DFT results

| Compound | Case | Theory | Remark | ²⁹Si principal hyperfine coupling constant (smallest in magnitude) [MHz] | ²⁹Si principal hyperfine coupling constant (intermediate in magnitude) [MHz] | Largest-magnitude principal component of A(²⁹Si) [MHz] |
|---|---|---|---|---|---|---|
| elemental silicon | nearest-neighbor Si$_{\mathrm{i}}$–Ge$_{\mathrm{Si}}$ pair, charge +1, spin 1/2, about Cs symmetry, nucleus: Si with 4 Si at 2.35 to 2.37 Å, 4.48 Å from the atom with the most spin, mean of 2 alike | HSE06 hybrid DFT | this charge is never the stable one; the isotropic part lacks core polarization | -58.9 | -59.1 | -66.3 |